Relaxed structures from a DFT study of interstitial Mn at the Frank partial of interstitial type in Si (Fd-3m)

They can include metastable forms and reference structures, such as a clean host or a free molecule. Learned potentials proposed many of the starting structures, and made any amorphous part.

The defect in the dipole's cell (MnSi624, charge +3, net moment 4.1 μB), relaxed in r2SCAN:
625
Lattice="20.0514 -20.3168 -0.0005 20.2121 20.3168 -0.0013 0 0 15.3992" pbc="T T T"
Si 25.363 -12.387 0.023
Si 18.648 -9.756 0.019
Si 14.117 -9.163 0.004
Si 20.896 -9.008 0.04
Si 14.134 -6.772 0.043
Si 25.557 6.79 0.039
Si 18.799 9.016 0.039
Si 25.578 9.182 0.002
Si 21.047 9.768 0.017
Si 14.342 12.392 0.023
Si 25.374 -10.041 0.06
Si 27.663 -9.516 0.103
Si 27.656 -7.128 0.116
Si 20.917 -6.657 0.078
Si 29.934 -6.58 0.143
Si 23.196 -5.97 0.098
Si 16.368 -5.899 0.067
Si 23.229 -3.595 0.135
Si 16.38 -3.519 0.117
Si 25.511 -2.875 0.145
Si 11.802 -2.815 0.12
Si 18.658 -2.738 0.127
Si 21.032 2.751 0.126
Si 27.88 2.851 0.113
Si 23.308 3.534 0.114
Si 16.451 3.602 0.139
Si 23.324 5.914 0.065
Si 16.494 5.977 0.1
Si 9.775 6.559 0.133
Si 18.773 6.666 0.078
Si 12.042 7.135 0.121
Si 12.038 9.518 0.104
Si 14.323 10.047 0.061
Si 29.923 -4.166 0.162
Si 18.709 -0.366 0.19
Si 20.984 0.38 0.189
Si 14.165 2.892 0.167
Si 9.76 4.16 0.179
Si 25.491 -0.454 0.259
Si 14.177 0.472 0.278
Si 11.916 -0.298 0.424
Si 27.736 0.337 0.384
Mn 30.962 -1.885 1.522
Si 8.307 -1.343 1.473
Si 31.388 1.391 1.474
Si 6.02 -1.137 1.598
Si 33.677 1.174 1.608
Si 19.757 -19.145 1.749
Si 35.869 -1.964 1.744
Si 33.773 -1.087 1.652
Si 5.963 1.126 1.662
Si 3.854 1.96 1.739
Si 37.823 1.986 1.73
Si 22.096 18.348 1.731
Si 19.948 19.161 1.747
Si 17.566 -15.99 1.835
Si 6.387 -4.77 1.84
Si 8.506 -3.64 1.84
Si 31.194 3.696 1.833
Si 33.32 4.8 1.834
Si 22.135 16.006 1.835
Si 24.12 -16.055 1.872
Si 19.761 -15.199 1.855
Si 13.085 -13.191 1.867
Si 26.442 -13.248 1.948
Si 19.755 -12.868 1.898
Si 15.269 -12.224 1.887
Si 21.99 -12.141 1.921
Si 15.274 -9.868 1.926
Si 10.808 -9.574 1.891
Si 17.502 -9.015 1.947
Si 10.858 -7.194 1.888
Si 33.348 -4.748 1.91
Si 35.64 -4.261 1.87
Si 6.366 4.742 1.902
Si 28.835 7.214 1.886
Si 22.194 9.03 1.945
Si 28.887 9.595 1.891
Si 24.421 9.888 1.923
Si 17.711 12.147 1.92
Si 24.432 12.245 1.886
Si 19.944 12.88 1.897
Si 26.614 13.22 1.866
Si 19.941 15.211 1.853
Si 28.739 -10.44 2.032
Si 22.007 -9.806 1.962
Si 24.284 -9.183 1.987
Si 24.297 -6.82 2.021
Si 17.517 -6.654 1.988
Si 26.581 -6.213 2.047
Si 12.979 -6.032 1.971
Si 19.779 -5.88 2.007
Si 12.968 -3.596 2.035
Si 19.808 -3.517 2.048
Si 15.228 -2.737 2.049
Si 24.462 2.754 2.047
Si 19.88 3.529 2.047
Si 26.718 3.618 2.033
Si 19.914 5.892 2.006
Si 26.714 6.055 1.969
Si 13.108 6.204 2.049
Si 22.174 6.669 1.986
Si 15.389 6.822 2.022
Si 8.696 7.495 2.043
Si 15.412 9.185 1.988
Si 17.687 9.812 1.961
Si 10.957 10.431 2.035
Si 13.259 13.24 1.952
Si 31.008 -7.505 2.055
Si 26.555 -3.806 2.071
Si 22.096 -2.785 2.065
Si 22.123 -0.41 2.122
Si 17.57 0.421 2.122
Si 17.594 2.797 2.067
Si 10.793 3.153 2.138
Si 13.072 3.797 2.083
Si 28.838 -3.214 2.173
Si 15.304 -0.342 2.175
Si 24.39 0.359 2.172
Si 28.776 -0.69 2.367
Si 10.882 0.716 2.423
Si 8.833 -0.074 3.337
Si 30.839 0.152 3.349
Si 5.043 -1.927 3.545
Si 34.671 1.955 3.547
Si 32.544 -1.572 3.578
Si 2.888 -1.158 3.647
Si 36.821 1.175 3.646
Si 7.163 1.594 3.58
Si 20.768 -18.338 3.679
Si 36.856 -1.138 3.664
Si 2.854 1.157 3.665
Si 18.941 18.35 3.676
Si 20.835 -15.996 3.775
Si 23.052 -15.258 3.8
Si 16.474 -15.222 3.766
Si 16.433 -12.9 3.809
Si 23.078 -12.944 3.843
Si 18.646 -12.095 3.827
Si 11.956 -10.227 3.818
Si 9.709 -6.543 3.803
Si 5.185 -4.218 3.756
Si 9.731 -4.151 3.788
Si 32.253 -3.885 3.828
Si 7.445 3.882 3.824
Si 29.968 4.175 3.788
Si 34.514 4.244 3.754
Si 29.989 6.569 3.801
Si 32.124 7.725 3.796
Si 27.739 10.249 3.816
Si 21.054 12.108 3.826
Si 27.787 12.614 3.795
Si 16.622 12.947 3.843
Si 23.266 12.918 3.807
Si 23.229 15.24 3.765
Si 16.653 15.261 3.801
Si 18.867 16.008 3.774
Si 25.359 -12.39 3.874
Si 25.37 -10.046 3.911
Si 18.648 -9.755 3.869
Si 14.118 -9.163 3.854
Si 20.897 -9.007 3.89
Si 14.135 -6.771 3.893
Si 20.919 -6.657 3.929
Si 16.369 -5.898 3.917
Si 23.325 5.914 3.915
Si 18.773 6.666 3.928
Si 25.557 6.79 3.89
Si 18.799 9.017 3.889
Si 25.578 9.182 3.852
Si 21.047 9.768 3.867
Si 14.324 10.046 3.912
Si 14.343 12.39 3.878
Si 27.657 -9.522 3.954
Si 27.649 -7.138 3.973
Si 29.919 -6.578 3.992
Si 23.198 -5.97 3.951
Si 23.234 -3.594 3.988
Si 16.381 -3.519 3.967
Si 25.52 -2.882 4.025
Si 11.802 -2.815 3.97
Si 18.658 -2.738 3.977
Si 18.709 -0.366 4.04
Si 20.985 0.379 4.038
Si 21.033 2.751 3.976
Si 27.9 2.844 3.961
Si 14.165 2.892 4.017
Si 23.309 3.534 3.965
Si 16.451 3.602 3.989
Si 9.76 4.16 4.029
Si 16.495 5.977 3.95
Si 9.775 6.559 3.983
Si 12.042 7.135 3.971
Si 12.038 9.517 3.957
Si 29.938 -4.179 4.057
Si 25.536 -0.463 4.114
Si 14.177 0.472 4.128
Si 11.916 -0.299 4.274
Si 27.809 0.32 4.286
Si 8.307 -1.343 5.323
Si 6.02 -1.137 5.448
Si 33.688 1.154 5.44
Si 31.406 1.372 5.365
Si 33.75 -1.108 5.528
Si 5.962 1.126 5.512
Si 19.757 -19.145 5.6
Si 35.855 -1.96 5.58
Si 3.852 1.96 5.59
Si 37.823 1.984 5.583
Si 22.095 18.348 5.581
Si 19.948 19.16 5.597
Si 24.12 -16.056 5.722
Si 17.565 -15.991 5.685
Si 19.76 -15.199 5.704
Si 13.083 -13.198 5.718
Si 19.755 -12.868 5.748
Si 15.267 -12.227 5.738
Si 10.808 -9.574 5.742
Si 10.858 -7.194 5.738
Si 6.387 -4.771 5.69
Si 35.632 -4.258 5.72
Si 8.505 -3.64 5.69
Si 31.191 3.672 5.694
Si 33.313 4.793 5.689
Si 28.836 7.214 5.737
Si 28.887 9.595 5.74
Si 24.432 12.245 5.736
Si 19.944 12.88 5.747
Si 26.614 13.219 5.716
Si 19.941 15.211 5.703
Si 22.135 16.006 5.684
Si 26.441 -13.249 5.798
Si 21.989 -12.141 5.771
Si 15.274 -9.87 5.776
Si 22.008 -9.806 5.812
Si 24.284 -9.182 5.838
Si 17.502 -9.016 5.797
Si 17.518 -6.655 5.838
Si 12.979 -6.032 5.821
Si 33.337 -4.74 5.764
Si 6.365 4.741 5.752
Si 26.717 6.051 5.816
Si 22.175 6.668 5.836
Si 22.194 9.03 5.795
Si 15.411 9.185 5.838
Si 17.687 9.813 5.812
Si 24.421 9.888 5.774
Si 17.71 12.147 5.772
Si 13.252 13.248 5.798
Si 28.737 -10.441 5.883
Si 31.001 -7.502 5.904
Si 24.302 -6.818 5.873
Si 26.583 -6.203 5.9
Si 19.779 -5.88 5.857
Si 26.618 -3.797 5.933
Si 12.968 -3.596 5.885
Si 19.81 -3.517 5.898
Si 22.097 -2.785 5.917
Si 15.228 -2.737 5.899
Si 17.594 2.797 5.917
Si 24.467 2.752 5.894
Si 19.881 3.529 5.897
Si 26.725 3.612 5.881
Si 13.072 3.797 5.933
Si 19.914 5.892 5.856
Si 13.108 6.203 5.899
Si 15.388 6.822 5.872
Si 8.695 7.495 5.893
Si 10.955 10.434 5.885
Si 28.894 -3.148 6.001
Si 22.132 -0.41 5.964
Si 15.304 -0.342 6.025
Si 17.571 0.421 5.972
Si 24.402 0.357 6.016
Si 10.793 3.153 5.987
Si 28.821 -0.711 6.284
Si 10.882 0.716 6.272
Si 8.832 -0.075 7.187
Si 30.863 0.078 7.203
Si 5.043 -1.927 7.395
Si 32.525 -1.595 7.424
Si 7.163 1.594 7.431
Si 34.659 1.94 7.398
Si 20.766 -18.339 7.53
Si 2.887 -1.158 7.496
Si 36.845 -1.143 7.509
Si 2.853 1.157 7.516
Si 36.814 1.17 7.494
Si 18.933 18.35 7.523
Si 20.833 -15.997 7.625
Si 23.051 -15.259 7.649
Si 16.47 -15.227 7.615
Si 5.185 -4.218 7.606
Si 9.731 -4.152 7.638
Si 29.959 4.174 7.64
Si 34.512 4.231 7.602
Si 32.122 7.723 7.646
Si 27.787 12.613 7.646
Si 23.228 15.24 7.615
Si 16.65 15.264 7.649
Si 18.865 16.008 7.623
Si 16.431 -12.904 7.659
Si 23.077 -12.945 7.693
Si 25.358 -12.391 7.723
Si 18.644 -12.097 7.677
Si 11.956 -10.229 7.668
Si 18.647 -9.757 7.719
Si 14.117 -9.164 7.704
Si 20.896 -9.008 7.74
Si 14.134 -6.772 7.743
Si 9.709 -6.543 7.653
Si 32.243 -3.88 7.677
Si 7.444 3.882 7.673
Si 29.986 6.565 7.652
Si 25.559 6.788 7.739
Si 18.799 9.017 7.739
Si 25.58 9.18 7.7
Si 21.046 9.768 7.717
Si 27.74 10.247 7.667
Si 21.054 12.109 7.676
Si 14.338 12.394 7.724
Si 23.265 12.919 7.657
Si 16.618 12.951 7.692
Si 25.369 -10.047 7.76
Si 27.655 -9.522 7.804
Si 27.649 -7.14 7.821
Si 20.919 -6.658 7.779
Si 29.914 -6.563 7.837
Si 23.197 -5.97 7.8
Si 16.368 -5.899 7.767
Si 23.239 -3.594 7.837
Si 16.381 -3.519 7.817
Si 11.801 -2.815 7.82
Si 18.659 -2.738 7.826
Si 21.035 2.75 7.824
Si 27.892 2.834 7.817
Si 23.311 3.533 7.813
Si 16.451 3.603 7.839
Si 23.326 5.913 7.763
Si 16.494 5.978 7.8
Si 9.774 6.559 7.833
Si 18.773 6.666 7.778
Si 12.041 7.136 7.821
Si 12.037 9.519 7.807
Si 14.322 10.049 7.76
Si 29.932 -4.165 7.884
Si 25.524 -2.883 7.865
Si 18.713 -0.366 7.887
Si 20.99 0.379 7.884
Si 14.165 2.892 7.867
Si 9.76 4.16 7.878
Si 25.516 -0.462 7.973
Si 14.176 0.472 7.977
Si 11.916 -0.299 8.124
Si 27.77 0.317 8.122
Si 8.306 -1.343 9.173
Si 31.39 1.362 9.18
Si 6.019 -1.137 9.299
Si 33.748 -1.114 9.337
Si 33.674 1.147 9.297
Si 35.852 -1.953 9.435
Si 5.962 1.126 9.362
Si 3.852 1.959 9.44
Si 37.814 1.982 9.432
Si 22.093 18.348 9.429
Si 19.945 19.16 9.443
Si 19.751 -19.146 9.451
Si 17.563 -15.993 9.535
Si 6.387 -4.77 9.54
Si 8.505 -3.64 9.54
Si 31.189 3.659 9.537
Si 33.308 4.787 9.535
Si 22.134 16.007 9.534
Si 24.12 -16.056 9.572
Si 19.758 -15.201 9.554
Si 13.082 -13.203 9.566
Si 26.441 -13.248 9.648
Si 19.753 -12.87 9.598
Si 15.265 -12.229 9.587
Si 21.988 -12.142 9.621
Si 15.273 -9.872 9.626
Si 10.808 -9.575 9.592
Si 17.501 -9.017 9.647
Si 10.857 -7.196 9.588
Si 33.336 -4.74 9.598
Si 35.629 -4.252 9.568
Si 6.365 4.741 9.602
Si 28.837 7.211 9.589
Si 22.194 9.03 9.644
Si 28.887 9.592 9.592
Si 24.421 9.887 9.622
Si 17.709 12.149 9.619
Si 24.432 12.244 9.585
Si 19.943 12.88 9.596
Si 26.614 13.22 9.565
Si 13.251 13.251 9.647
Si 19.939 15.211 9.552
Si 28.737 -10.441 9.731
Si 22.007 -9.807 9.662
Si 24.283 -9.182 9.687
Si 30.999 -7.497 9.745
Si 24.302 -6.819 9.721
Si 17.517 -6.656 9.688
Si 26.582 -6.203 9.746
Si 12.978 -6.033 9.671
Si 19.779 -5.881 9.707
Si 12.968 -3.597 9.735
Si 19.81 -3.518 9.747
Si 15.227 -2.738 9.748
Si 24.463 2.752 9.745
Si 19.881 3.528 9.745
Si 26.72 3.615 9.729
Si 19.914 5.891 9.705
Si 26.715 6.051 9.668
Si 13.108 6.204 9.749
Si 22.175 6.668 9.684
Si 15.388 6.824 9.722
Si 8.695 7.495 9.743
Si 15.41 9.188 9.687
Si 17.686 9.814 9.661
Si 10.954 10.439 9.734
Si 26.615 -3.796 9.778
Si 28.891 -3.149 9.836
Si 22.097 -2.786 9.764
Si 22.122 -0.41 9.819
Si 17.571 0.421 9.819
Si 17.594 2.797 9.765
Si 10.793 3.154 9.837
Si 13.072 3.797 9.783
Si 15.305 -0.342 9.873
Si 24.386 0.356 9.869
Si 28.806 -0.71 10.114
Si 10.882 0.716 10.122
Si 8.833 -0.074 11.036
Si 30.852 0.076 11.029
Si 5.04 -1.927 11.245
Si 32.519 -1.593 11.238
Si 34.652 1.946 11.241
Si 2.883 -1.158 11.346
Si 36.808 1.172 11.349
Si 7.164 1.594 11.28
Si 20.764 -18.339 11.379
Si 36.857 -1.141 11.353
Si 2.851 1.156 11.365
Si 18.941 18.351 11.375
Si 20.834 -15.997 11.474
Si 23.051 -15.259 11.499
Si 16.469 -15.226 11.466
Si 16.431 -12.904 11.509
Si 23.078 -12.944 11.543
Si 18.644 -12.097 11.527
Si 11.956 -10.231 11.517
Si 9.709 -6.543 11.503
Si 5.185 -4.218 11.455
Si 9.731 -4.151 11.487
Si 32.241 -3.876 11.512
Si 7.445 3.882 11.523
Si 29.964 4.163 11.486
Si 34.51 4.236 11.452
Si 29.989 6.558 11.504
Si 32.122 7.72 11.494
Si 27.738 10.249 11.515
Si 21.053 12.109 11.525
Si 27.786 12.614 11.495
Si 23.265 12.918 11.506
Si 16.619 12.951 11.542
Si 23.228 15.24 11.464
Si 16.649 15.265 11.492
Si 18.865 16.009 11.473
Si 25.359 -12.39 11.573
Si 25.37 -10.046 11.609
Si 18.647 -9.756 11.569
Si 14.116 -9.165 11.553
Si 20.896 -9.008 11.59
Si 14.134 -6.773 11.592
Si 20.919 -6.657 11.629
Si 23.198 -5.97 11.649
Si 16.367 -5.899 11.616
Si 23.324 5.914 11.613
Si 16.495 5.978 11.649
Si 18.773 6.666 11.627
Si 25.556 6.79 11.587
Si 18.799 9.017 11.588
Si 25.578 9.182 11.551
Si 21.047 9.768 11.566
Si 14.322 10.051 11.612
Si 14.339 12.397 11.571
Si 27.656 -9.521 11.652
Si 27.649 -7.138 11.666
Si 29.914 -6.561 11.683
Si 29.931 -4.163 11.722
Si 23.237 -3.594 11.686
Si 16.38 -3.52 11.666
Si 25.522 -2.882 11.708
Si 11.802 -2.815 11.669
Si 18.657 -2.738 11.675
Si 18.706 -0.367 11.737
Si 20.978 0.379 11.734
Si 21.031 2.751 11.674
Si 27.89 2.835 11.662
Si 14.165 2.892 11.717
Si 23.307 3.535 11.661
Si 16.451 3.602 11.688
Si 9.76 4.16 11.728
Si 9.775 6.559 11.682
Si 12.042 7.137 11.67
Si 12.037 9.521 11.654
Si 25.512 -0.462 11.82
Si 14.178 0.472 11.826
Si 11.917 -0.298 11.973
Si 27.77 0.32 11.957
Si 8.306 -1.343 13.022
Si 31.378 1.336 13.021
Si 6.019 -1.137 13.147
Si 33.782 -1.091 13.111
Si 5.963 1.127 13.211
Si 33.669 1.167 13.151
Si 19.752 -19.145 13.302
Si 35.872 -1.956 13.283
Si 3.853 1.96 13.288
Si 37.816 1.984 13.281
Si 22.093 18.348 13.283
Si 19.945 19.161 13.298
Si 24.12 -16.055 13.421
Si 17.565 -15.991 13.384
Si 19.761 -15.199 13.404
Si 13.079 -13.206 13.416
Si 19.755 -12.868 13.447
Si 15.264 -12.231 13.437
Si 10.808 -9.574 13.44
Si 10.858 -7.194 13.437
Si 6.387 -4.77 13.389
Si 33.339 -4.737 13.426
Si 35.634 -4.253 13.418
Si 8.505 -3.64 13.389
Si 31.184 3.645 13.393
Si 33.305 4.781 13.386
Si 28.835 7.215 13.433
Si 28.886 9.595 13.439
Si 24.431 12.245 13.435
Si 19.943 12.88 13.446
Si 26.614 13.22 13.415
Si 19.941 15.211 13.402
Si 22.135 16.006 13.384
Si 26.442 -13.247 13.497
Si 21.99 -12.14 13.47
Si 15.272 -9.874 13.475
Si 22.009 -9.805 13.512
Si 24.285 -9.18 13.536
Si 17.5 -9.018 13.496
Si 17.516 -6.656 13.537
Si 12.978 -6.032 13.52
Si 6.366 4.742 13.452
Si 26.714 6.055 13.516
Si 22.174 6.668 13.535
Si 22.194 9.03 13.495
Si 15.411 9.186 13.536
Si 17.687 9.813 13.511
Si 24.421 9.887 13.473
Si 17.71 12.148 13.468
Si 13.254 13.251 13.5
Si 28.739 -10.439 13.58
Si 31.003 -7.497 13.587
Si 24.304 -6.816 13.571
Si 26.586 -6.199 13.593
Si 19.777 -5.882 13.556
Si 26.613 -3.791 13.623
Si 12.968 -3.596 13.584
Si 19.806 -3.519 13.596
Si 22.092 -2.786 13.611
Si 15.228 -2.737 13.598
Si 17.593 2.797 13.616
Si 24.459 2.755 13.593
Si 19.88 3.529 13.596
Si 26.716 3.618 13.572
Si 13.072 3.797 13.633
Si 19.914 5.892 13.555
Si 13.108 6.204 13.598
Si 15.388 6.823 13.572
Si 8.696 7.496 13.592
Si 10.956 10.437 13.584
Si 28.892 -3.138 13.673
Si 22.113 -0.41 13.665
Si 15.304 -0.342 13.725
Si 17.57 0.421 13.671
Si 24.373 0.36 13.707
Si 10.793 3.153 13.687
Si 28.801 -0.699 13.96
Si 10.882 0.716 13.972
Si 8.833 -0.074 14.885
Si 30.858 0.067 14.92
Si 5.043 -1.927 15.095
Si 32.646 -1.579 15.063
Si 7.163 1.594 15.129
Si 34.657 1.949 15.096
Si 20.769 -18.337 15.228
Si 2.888 -1.158 15.196
Si 36.848 -1.138 15.212
Si 2.854 1.157 15.214
Si 36.811 1.174 15.198
Si 18.935 18.351 15.229
Si 20.836 -15.995 15.324
Si 23.054 -15.256 15.349
Si 16.474 -15.223 15.314
Si 5.185 -4.218 15.305
Si 9.731 -4.151 15.337
Si 29.956 4.175 15.331
Si 34.516 4.24 15.299
Si 29.985 6.569 15.349
Si 32.122 7.724 15.343
Si 27.787 12.614 15.345
Si 23.229 15.24 15.315
Si 16.653 15.262 15.344
Si 18.867 16.009 15.323
Si 16.432 -12.902 15.358
Si 23.081 -12.941 15.392
Si 18.646 -12.096 15.376
Si 11.956 -10.228 15.366
Si 9.709 -6.543 15.352
Si 32.268 -3.886 15.376
Si 7.445 3.882 15.373
Si 27.739 10.248 15.365
Si 21.054 12.108 15.375
Si 16.621 12.948 15.392
Si 23.266 12.918 15.357
